crystal & case & method & remark & defect-induced initial-state O 1s core-level shift for one atom 2.5 Å from the defect center [eV] & defect-induced initial-state O 1s core-level shift for one atom 2.6 Å from the defect center [eV] & defect-induced initial-state O 1s core-level shift for one atom 3.0 Å from the defect center [eV] & defect-induced initial-state Si 2p core-level shift for one atom 3.0 Å from the defect center [eV] & defect-induced initial-state O 1s core-level shift for one atom 3.1 Å from the defect center [eV] & defect-induced initial-state Si 2p core-level shift for one atom 3.3 Å from the defect center [eV] \\
\hline
Si(110)–SiO$_{2}$ interface & O vacancy (charge 0; 4.7 Å into the amorphous SiO2 from the interface; nearest its centre are Si at 1.1 Å, Si at 1.4 Å and O at 2.1 Å) in a stack & PBEsol on HSE06 geometries & atoms' shifts narrowly missed their lab check; one small model of the interface & -0.03 & -0.05 & 0.06 & -0.02 & 0.00 & -0.02 \\